RPBE ΔSCF on r2SCAN+rVV10 geometries predicts that a surface Mo atom (bonded to 10 Mo, and to As of the adsorbate; level with the adsorbate-free surface's top heavy atom; one of 2 alike) beside reacted AsH3 (split into As (on Mo) and 3 × H (on Mo)) on clean Mo(110) (at a coverage of 0.89/nm²) (remark: its lab check passed, but had no case like this; other products may be lower) has a Mo 3d5/2 core-electron binding energy (CEBE) from E_F on a scale anchored to one measured line of 227.72 eV and a Mo 3d5/2 core-level shift with respect to the substrate line of -0.17 eV.